First-principles data

| Crystal | Functional | Interface distance d$_{int}$ [Å] |
|---|---|---|
| Os(0001) coating on polar orthorhombic hafnia-structured HfO$_2$(210) | r2SCAN+rVV10 | 1.98 |